## Si(100)-(2×1), with one Cl on each dimer atom, etch step (*Si)2(*SiCl)Si• + CH2F2(g) → (*Si)2(*SiCl)SiF + CH2F(g) (the dangling bond taking F from CH2F2), 1.18 nm² cell
RPBE//r²SCAN+rVV10 results
remark: r2SCAN+rVV10 missed its lab check on barriers; semilocal DFT tends to lower or remove radicals' barriers
activation barrier (from the adsorbed state): 0.77 eV
transition-state energy (relative to the separated reactants): 0.85 eV
reverse barrier (from the adsorbed products): 1.21 eV
overall barrier (largest rise from any state to a later one, desorption included): 0.85 eV

## methylated amorphous SiO2 with 2.8 Si-CH3/nm² and 1.4 OH/nm² (model of SiOCH), reaction OH* + CF3C2H4SH → C3H4F3S* + H2O, 1.45 nm² supercell
optB88-vdW//r²SCAN+rVV10 results
remark: r2SCAN+rVV10 missed its lab check on barriers; one patch of a glass that a learned potential made; the slab may have a lower form
activation barrier (from the adsorbed state): 1.76 eV
transition-state energy (relative to the separated reactants): 0.85 eV

## Cl-terminated Si0.5Ge0.5(100)-(2×1) (one Cl per dimer atom), reaction Cl* + SiH3Me → H* + SiH2MeCl (SiH3Me = methylsilane), 1.22 nm² supercell
r²SCAN+rVV10 results
remark: this method missed its lab check on barriers; one random arrangement of the alloy
activation barrier (from the adsorbed state): 1.24 eV
transition-state energy (relative to the separated reactants): 1.04 eV